Calculated properties

When monoclinic HfO2 (P21/c) (film constrained in plane to the (011) net of the polar phase, biaxially strained by +1%, in its own energetically favored orientation) is calculated with DFT-LDA (remark: not checked against measurements), the average clamped static dielectric constant is 19.0, the static permittivity normal to the film (at fixed strain, with its long axis in the film's plane and its twofold axis at about 45° to the film's normal) is 20.9, the average ion-clamped dielectric constant ε∞ is 5.06, the lowest principal clamped static permittivity ε^S is 14.5, the intermediate principal static dielectric constant at constant strain is 20.8 and the highest principal static relative permittivity at constant strain is 21.7.
When an O atom (bonded to 3 In and 1 Ga; 3.19 Å from the defect) at interstitial H (charge -1; as a hydroxyl; nearest metals In at 2.5 Å, Zn at 2.6 Å, In at 2.8 Å, Zn at 2.8 Å and Zn at 2.8 Å) in low-density amorphous InGaZnO4 (4.75 g/cm³) is calculated with r²SCAN (remark: such values missed their lab check; a learned potential made the glass; metals trap two of the electrons, and in HSE06 such forms are almost never as stable as charge +1; includes a lasting rearrangement of the glass), the electric quadrupole coupling constant C_Q of the O-17 nucleus is -3.01 MHz and the quadrupolar asymmetry parameter ηQ is 0.73.
We ran r²SCAN with HSE06 band edges on La incorporated on the Al sublattice in InAl7N8 [Cm] (chemically ordered alloy, 2a site, 4 N neighbors, mean bond length 1.91 Å) (remark: such peaks were too low in GaN) and found that its peak emission energy Eem for electron capture at charge +1 (if radiative) is 3.45 eV.
When the aqueous cleavage of the Ge-O bond of GeCl2(OH)-OGeH3 (a cluster model of GeO2) by H2O2 (keeping its O-O bond) (3 further explicit waters, etchant at 1 mol/L, associative path) is calculated with LC-ωPBE-D3(BJ)/SMD//B3LYP-D4 (remark: this method missed its lab check), the ΔG of the reactant complex vs. separated reactants (25 °C) is 21.7 kJ mol⁻¹, the free energy of intermediate 1 (adduct) at 25 °C with respect to the separated reactants is 45.3 kJ mol⁻¹, the ΔG of the second intermediate vs. separated reactants (adduct, 25 °C) is 46.6 kJ mol⁻¹, the ΔG(separated reactants → Ge-O cleavage TS3) at 25 °C is 62.2 kJ mol⁻¹ and the Gibbs free energy change from the separated reactants to the product complex at 25 °C is 39.3 kJ mol⁻¹.
When an O atom (neighbours Ga at 1.82 Å (which has 4 O), In at 2.06 Å (5 O), In at 2.22 Å (6 O)) in amorphous indium-gallium oxide (3:1 In:Ga) (defect-free, melt-quenched sample 4, broadened by 1 eV, energy scale aligned to the experimental peak of ZnO) is calculated with r²SCAN with a full core hole (remark: not checked against measurements; a learned potential made the glass), the O K-edge σ_abs at peak 1 of 5 is 1.04 Mb, the σ_peak (O K-edge, 2nd of 5 peaks) is 0.67 Mb, the O K-edge XANES peak cross-section (peak 3 of 5) is 0.61 Mb, the O K-edge XAS peak cross-section (peak 4 of 5) is 0.59 Mb and the O K-edge XAS peak cross-section (peak 5 of 5) is 0.44 Mb.
When the reaction Rh(CH2CHCH)* → Rh* + CH2CHCH* on Al/Rh-terminated RhAl(110) is calculated with rev-vdW-DF2, the Rh-C bond length in the transition state (breaking bond) is 2.92 Å, the modulus of the imaginary harmonic frequency of the transition structure on a rigid slab is 65 1/cm, the net charge on the adsorbate at the saddle point (Bader partitioning) is -1.60 e and the zero-point energy correction to the forward activation energy is -0.04 eV.
We ran PBE0-D3(BJ)//ωB97X-D3(BJ) on the reaction TaF(NH2)(g) + e⁻ → TaF⁺(g) + NH2(g) + 2e⁻ (remark: not checked against measurements; a ground state's spin is unsure) and found that its thermodynamic energy threshold E_thr at 0 K is 11.99 eV.
When W incorporated on the Zn sublattice in ZnSe is calculated with r²SCAN (remark: this charge state isn't settled), the r_min(W–Se), charge state q = +1 is 2.48 Å, the off-center displacement of W (charge state +1) is 0.10 Å, the r_min(W–Se), charge state q = 0 is 2.46 Å and the off-center displacement of W (charge state 0) is 0.02 Å.
We ran HSE06 (partly with r²SCAN force constants) + T-matrix and Boltzmann transport on La incorporated on the B sublattice in zinc blende BP [F-43m] (neutral charge state, relaxed off-site La configuration) (remark: the same calculation in r2SCAN missed its lab check; from a small supercell, whose images affect the defect strongly; rough, as an atom is too loosely held to be harmonic; the force constants are rough) and found that its n_defect for a 10% reduction in κL at 300 K is 1.2e+18 cm^-3 and its n_defect for a 50% reduction in κL at 300 K is 1.6e+19 cm^-3.
When the prismatic stacking fault on (11-20) in Ge [P63/mmc] (with a shift of 1/2[1-101]) is calculated with r²SCAN (remark: not checked against measurements), the planar fault energy is 504 mJ/m².
We ran r²SCAN+rVV10 on the reaction MoOCl4 → MoOCl3* + Cl* at a full inhibitor layer of pyridine (bound by pyridine → C5H4N* + ½ H2; 4.5 per nm²) on clean TiN(100) (cell footprint 1.78 nm²) (remark: not checked against measurements; its electronic state is in doubt; the adsorbed precursor is ionized, so this holds only at about one per cell) and found that its reaction barrier from the adsorbed state is 0.87 eV.
When a Ta interstitial in Ta2Si [I4/mcm] is calculated with PBEsol + transition-state theory with r²SCAN vibrations (remark: the same calculation in r2SCAN missed its lab check on diffusion in compounds; its lowest form is Ta on Si's site plus Si interstitial), the lg D of the migrating defect in the [001] direction (c axis), D in cm² s⁻¹, 300 °C is -14.5.
When the band of the antisymmetric stretch of H bonded to Ge and Si (one mode per cell) at the reacting site after the step Ge2H6(g) → Ge2H5* + H* (at neighbouring atoms of two dimers in one row (bare Si and bare Si)) on silicon (001) (clean, 2x1 reconstruction) (cell covering 2.4 square nanometres) is calculated with rev-vdW-DF2 (remark: not checked against measurements; the product may have lower forms), the absolute IR intensity A per cell (E-field perpendicular to the surface) is 180 km/mol.
We ran scalar-relativistic r²SCAN on an isolated neutral Ir–Tl atom pair (state: lowest found, ratio: interaction energy / unscreened nuclear repulsion energy) (remark: not checked against measurements) and found that its screening function χ at an internuclear separation of 1 Å is 0.00402 and its screening function χ at an internuclear separation of 1.1 Å is 0.00283.
We ran ωB97M-V//r²SCAN+rVV10 on the reaction Zr* + 4 F* + 4 Sn(acac)2(g) → Zr vacancy + Zr(acac)4(g) + 4 SnF(acac)(g) at a top Zr atom (originally bonded to 6 F) on ZrF4(-111) in the β phase (simulation cell with a 1.80 nm² cross-section parallel to the surface) (remark: r2SCAN+rVV10 missed its lab check on which materials etch) and found that its overall reaction energy per removed atom is 1.89 eV.
We ran transition-state theory on r²SCAN+rVV10 on the reaction Mo(CO)6 → Mo(CO)5* + CO at a full inhibitor layer of bis(dimethylamino)dimethylsilane (bound by SiMe2(NMe2)2 + H* → SiC4H12N* + C2H7N; 2.1 per nm²), less one molecule per cell, on amorphous SiO2 with 4.1×10¹⁴ OH/cm² (A = 1.45 nm², P = 10 Pa) (remark: not checked against measurements; one patch of a glass that a learned potential made; the reference layer relaxed to a lower form; the slab has a lower form; with estimated vibrations) and found that its Arrhenius activation energy of the surface reaction starting from the adsorbed state at 250 °C is 1.41 eV, its log₁₀ of the Arrhenius prefactor for the surface reaction starting from the adsorbed state, in s⁻¹, at 250 °C is 12.8, its log10 of the rate constant from the adsorbed state in s⁻¹ at 250 °C is -0.8, its log10 of the back-reaction rate constant in s⁻¹ at 250 °C is 10.7, its activation energy from the local Arrhenius slope for gaseous product desorption at 250 °C is 0.11 eV and its base-10 logarithm of the Arrhenius A factor for release of the gaseous product from the surface, in s⁻¹, at 250 °C is 13.5.
When YB4 [P4/mbm] (r²SCAN geometry) is calculated with r²SCAN + Boltzmann transport with a constant relaxation time (remark: this method missed its lab check on Hall coefficients for a constant mean free path; so anisotropic that a polycrystal's value can lie far from the mean), the initial slope dρ_H/dB of the ordinary Hall resistivity for B ∥ a at 295 K (negative if electron-like) is -3.46 ×10⁻¹⁰ m³/C, the RH (ordinary, B → 0, B ∥ c, T = 295 K, negative if electron-like) is -20.9 ×10⁻¹⁰ m³/C and the ordinary RH at 295 K (low-field limit, directional average, negative if electron-like) is -9.28 ×10⁻¹⁰ m³/C.
When an In atom (bonded to 6 O; 3.94 Å from the defect) at an O vacancy holding two H (charge 0; as two H on metals; the missing O was bonded to 4 In; nearest metals In at 1.9 Å, In at 2.4 Å, In at 2.6 Å, In at 3.5 Å and In at 3.6 Å) in In-Ga-Zn oxide (amorphous, 2:1:1 metal atomic ratio) is calculated with HSE06 on r²SCAN geometries (remark: such values missed their lab check, which had only other elements; a learned potential made the glass; includes a lasting rearrangement of the glass), the ¹¹⁵In nuclear quadrupole coupling constant (C_Q) is -165 MHz.
We ran GGA-PBEsol on Ruddlesden-Popper Ca3Sn2O7 (stress-free, space group Cmc21) (remark: not checked against measurements) and found that its lowest Γ-point optical phonon frequency (24-atom cell, no LO-TO splitting) is 91 1/cm and its highest zone-centre optical phonon frequency in the 24-atom cell without LO-TO splitting is 678 1/cm.
We ran ωB97M-V/SMD//B3LYP-D4 with no outer waters on the aqueous equilibrium [Cu(H2O)6]²⁺ + C2H3O2⁻ ⇌ [Cu(C2H3O2)(H2O)5]⁺ + H2O (ligand, in any protonation state: acetate) (remark: this method missed its lab check; the method's mean absolute error on like measurements is 8.1 log units) and found that its log K for binding at 25 °C is 10.2 and its standard free energy of reaction (ΔG°_r, 25 °C) is -58.3 kJ mol⁻¹.
When gaseous AlCl2(NHtBu) (name: (tert-butylamido)dichloroaluminium) is calculated with binary-encounter-Bethe (BEB) theory on Hartree-Fock orbitals with an ωB97M-V threshold (remark: not checked against measurements), the total electron-impact ionization cross section Q_ion(10 eV) is 0.106 Å², the total electron-impact ionization cross section Q_ion(12 eV) is 0.392 Å², the total electron-impact ionization cross section Q_ion(15 eV) is 2.04 Å², the total electron-impact ionization cross section Q_ion(20 eV) is 6.86 Å², the total electron-impact ionization cross section Q_ion(30 eV) is 13.8 Å² and the total electron-impact ionization cross section Q_ion(50 eV) is 19.7 Å².
We ran B2GP-PLYP-D3(BJ)//ωB97X-D3(BJ) on the gas-phase dissociative electron attachment e⁻ + AlCl2(OSiMe3) → AlCl2⁻ + OSiMe3 (remark: not checked against measurements) and found that its thermodynamic energy threshold E_thr at 0 K is 3.54 eV.
We ran B2GP-PLYP-D3(BJ)//ωB97X-D3(BJ) on the gas-phase dissociative electron attachment e⁻ + AlCl2(NHtBu) → AlCl2 + NHtBu⁻ (remark: not checked against measurements) and found that its thermodynamic energy threshold E_thr at 0 K is 3.58 eV.
When YNi2B2C [I4/mmm] (r2SCAN structure) is calculated with r²SCAN + SOC, the (ρ₀λ)_a, constant mean free path is 9.36 ×10⁻¹⁶ Ω m², the product of bulk resistivity and electron mean free path for current along c, with constant mean free path is 11.8 ×10⁻¹⁶ Ω m² and the ρ×λ figure of merit (constant mean free path, from the isotropic average of the conductivity tensor) is 10.1 ×10⁻¹⁶ Ω m².